When NaBe4SbO7 (P63mc) is calculated with r²SCAN, the mean on site force constant (Na) is 32 N/m, the mean on site force constant (Be) is 264 N/m, the mean on site force constant (Sb) is 661 N/m and the mean on site force constant (O) is 296 N/m.
When MnThSe3 (Cmcm) is calculated with r²SCAN, the energy above hull is 6 meV/atom, the cohesive energy is 4.94 eV/atom, the density is 7.21 g/cm³ and the formation energy with spin-orbit coupling is -1.588 eV/atom.
We ran r²SCAN on SrBiO2(NO3) (Cm) and found that its refractive indices for light polarised (at θ = 2° from z and φ = 0° from x) is 1.789, its refractive indices for light polarised (along b) is 1.844 and its refractive indices for light polarised (at θ = 88° from z and φ = 180° from x) is 1.924.
We ran r2SCAN+U on MgFeIrO6 (P-31c) (at 300 K) (remark: metallic, and in good metals electrons carry most of the heat; the lattice part leaves out scattering by electrons, so may be too high) and found that its lattice thermal conductivity within one 100 nm grain (a) is 3.9 W/(m K), its lattice thermal conductivity within one 100 nm grain (b) is 3.9 W/(m K) and its lattice thermal conductivity within one 100 nm grain (c) is 3.6 W/(m K).
We ran HSE06 with spin–orbit coupling on holes in Li2Nb4O11 (C2/m) (remark: The holes are so heavy that they may hop rather than move in bands, which the calculation assumes) and found that its Seebeck coefficient at 600 K (doping 1e+18 per cm³) is 807 μV/K, its Seebeck coefficient at 600 K (doping 1e+19 per cm³) is 609 μV/K, its Seebeck coefficient at 600 K (doping 1e+20 per cm³) is 410 μV/K and its Seebeck coefficient at 600 K (doping 1e+21 per cm³) is 210 μV/K.
We ran r²SCAN on Y6Al2SiS14 (P3) (at 300 K) and found that its cubic forces at classical thermal displacements percent of harmonic is 16, its four phonon percent of heat carrying phonons scattering is 6 and its tunnelling percent of conductivity is 15.
We ran r²SCAN on Ac3O4I (P4/mmm) and found that its highest phonon frequency is 563 cm-1, its highest longitudinal phonon frequency at gamma is 503 cm-1, its mean phonon frequency is 221 cm-1, its Debye temperature of the mean phonon frequency is 423 K, its widest phonon gap is 24 cm-1 and its zero point energy is 41.0 meV/atom.
We ran r2SCAN+U and HSE06 on MnCr(PO4)2 (P21/m) and found that its strongest infrared line is 1090 cm-1, its strongest infrared line's intensity is 2230 km/mol, its total infrared intensity is 11099 km/mol and its highest polar longitudinal frequency is 1239 cm-1.
We ran r²SCAN on PrEr3S6 (P21/m) (at 600 K) and found that its lattice thermal conductivity is 1.8 W/(m K), its isotopically pure lattice thermal conductivity is 1.8 W/(m K), its lattice thermal conductivity in 100 nm grains is 1.4 W/(m K), its lattice thermal diffusivity is 1.1 mm²/s, its isochoric heat capacity is 1.74 MJ/(m³ K) and its heat capacity weighted anharmonic linewidth percent of frequency is 3.6.
We ran HSE06 with spin–orbit coupling on holes in CaAg2SiTe4 (I-42m) and found that its highest power factor over relaxation time (300 K) is 9.4 ×10¹⁰ W/(m K² s), its highest power factor over relaxation time (600 K) is 27 ×10¹⁰ W/(m K² s) and its highest power factor over relaxation time (900 K) is 39 ×10¹⁰ W/(m K² s).
We ran r2SCAN+rVV10 on Ba2ZnP2 (Ibam) (at 300 K) and found that its frequency below which heat is carried (50%) is 36 cm-1 and its frequency below which heat is carried (90%) is 89 cm-1.
When Ca3BiN (P63/mmc) is calculated with r2SCAN+rVV10, the highest phonon frequency is 608 cm-1, the mean phonon frequency is 213 cm-1, the Debye temperature of the mean phonon frequency is 408 K, the widest phonon gap is 10 cm-1, the zero point energy is 39.5 meV/atom and the isochoric specific heat at 298 K is 0.325 J/(g K).
We ran r²SCAN on Y2Sc2O (P4/mmm) and found that its plasma energy is 3.4 eV, its root mean square Fermi speed is 0.30 ×10⁶ m/s, its coupling weighted logarithmic mean phonon energy is 14 meV, its coupling weighted root mean square phonon energy is 17 meV, its lambda times mean square phonon energy is 170 meV² and its phonon energy below which half of lambda lies is 14 meV.
When KNaEuNbO5 (P4/nmm) is calculated with r²SCAN (remark: without LO-TO splitting), the highest zone-center phonon is 803 cm-1.
When body-centered cubic Mo is calculated with r²SCAN, the rms displacement along one axis at 0 K (Mo) is 0.031 Å.
We ran HSE06 with spin–orbit coupling on electrons as charge carriers in KYGeS4 (P21) and found that its Seebeck coefficient at 300 K (doping 1e+18 per cm³) is -595 μV/K, its Seebeck coefficient at 300 K (doping 1e+19 per cm³) is -397 μV/K, its Seebeck coefficient at 300 K (doping 1e+20 per cm³) is -209 μV/K and its Seebeck coefficient at 300 K (doping 1e+21 per cm³) is -62 μV/K.
When CaMn2O4 marokite is calculated with r2SCAN+U, the magnetic moment is 0.0 μB/atom.
We ran r²SCAN on SrLaAl3O7 (Cmm2) (remark: signs depend on the cell's orientation) and found that its ions' part of the Pockels coefficient (r51) is -0.28 pm/V, its ions' part of the Pockels coefficient (r23) is 0.16 pm/V, its ions' part of the Pockels coefficient (r33) is 0.15 pm/V, its ions' part of the Pockels coefficient (r42) is 0.00 pm/V and its ions' part of the Pockels coefficient (r13) is 0.10 pm/V.
We ran r2SCAN+rVV10 on CuHg2AlTe4 (Pmn21) and found that its rms displacement along one axis at 298 K (Cu) is 0.145 Å, its rms displacement along one axis at 298 K (Hg) is 0.170 Å, its rms displacement along one axis at 298 K (Al) is 0.121 Å and its rms displacement along one axis at 298 K (Te) is 0.124 Å.
When stannite Cu2CdSnS4 (I-42m) is calculated with HSE06 with spin–orbit coupling, the undoped Seebeck coefficient (600 K) is -577 μV/K and the undoped Seebeck coefficient (900 K) is -361 μV/K.
We ran r²SCAN on hexagonal ErPdAl and found that its superconducting gap without 4f moments is 0.10 meV, its London penetration depth without 4f moments is 53 nm, its coherence length without 4f moments is 690 nm, its Sommerfeld coefficient with phonon enhancement is 6.3 mJ/(K² mol of formula units), its states of both spins at Fermi level is 0.60 per eV per atom and its plasma energy is 4.5 eV.
We ran r²SCAN on α-OsP4 and found that its vibrational free energy (50 K) is 61 meV/atom, its vibrational free energy (100 K) is 60 meV/atom, its vibrational free energy (200 K) is 52 meV/atom, its vibrational free energy (298 K) is 36 meV/atom, its vibrational free energy (600 K) is -50 meV/atom and its vibrational free energy (1000 K) is -220 meV/atom.
We ran r²SCAN on CaRh2B2 (Fddd) (at 600 K) and found that its median free path (heat carriers) is 21 nm, its median speed (heat carriers) is 3.0 km/s and its median lifetime (heat carriers) is 7.3 ps.
When MgPdRh2O6 (Cmmm) is calculated with r²SCAN (remark: has imaginary modes), the most imaginary phonon frequency is -228 cm-1.
When La3Ni (Pnma) is calculated with r²SCAN (remark: without LO-TO splitting), the highest zone-center phonon is 134 cm-1.
When Hf2TiNi2Pd2As4 (Pm) is calculated with HSE06 with spin–orbit coupling, the undoped Seebeck coefficient (best conducting, 300 K) is 3 μV/K, the undoped Seebeck coefficient (best conducting, 600 K) is 16 μV/K, the undoped Seebeck coefficient (best conducting, 900 K) is 24 μV/K, the undoped Seebeck coefficient (second, 300 K) is -4 μV/K, the undoped Seebeck coefficient (second, 600 K) is -25 μV/K and the undoped Seebeck coefficient (second, 900 K) is -44 μV/K.
When Ba2CrWO6 (I4/mmm) is calculated with r2SCAN+U and HSE06, the electronic permittivity is 4.81, the ionic permittivity is 19.3, the refractive index is 2.19, the birefringence is 0.101, the reflectance below the gap is 0.140 and the electronic polarisability is 18.5 Å³ per formula unit.
When free holes in BTe (R-3m) is calculated with HSE06 with spin–orbit coupling, the Seebeck coefficient at 300 K (doping 1e+18 per cm³) is 480 μV/K, the Seebeck coefficient at 300 K (doping 1e+19 per cm³) is 286 μV/K, the Seebeck coefficient at 300 K (doping 1e+20 per cm³) is 109 μV/K and the Seebeck coefficient at 300 K (doping 1e+21 per cm³) is 20 μV/K.
We ran r²SCAN on beta1-PdZn and found that its highest phonon frequency is 228 cm-1, its mean phonon frequency is 146 cm-1, its Debye temperature of the mean phonon frequency is 280 K, its widest phonon gap is 0 cm-1, its zero point energy is 27.1 meV/atom and its isochoric specific heat at 298 K is 0.278 J/(g K).
Experiment gives InPS4 (I-4) a refractive index of 2.4518 (at 577 nm, along c). We ran HSE06 on InPS4 (C2/m) and found that its electronic permittivity is 5.37, its refractive index is 2.32, its birefringence is 0.382, its reflectance below the gap is 0.158 and its electronic polarisability is 19.3 Å³ per formula unit.
When MnV4Se8 (F-43m) is calculated with r2SCAN and HSE06 (remark: signs depend on the cell's orientation), the piezoelectric strain coefficient (d14) is 1.5 pC/N.
When CuMgRhF6 (P42nm) is calculated with r²SCAN, the static dielectric constant is 14.